DFT results

C15 SrPd2 (Fd-3m), on the lattice of SrRh2 / RPBE / lowest optical phonon at the zone centre (negative if imaginary) 82.09 cm⁻¹